Simulation summary

GGA-PBEsol gives lanthanum orthoniobate (P2/c) an avg. NN distance at the La site (8 neighbors) of 2.483 angstrom.

r²SCAN gives LaTaO4 (P2/c) an avg. NN distance at the La site (8 neighbors) of 2.513 angstrom.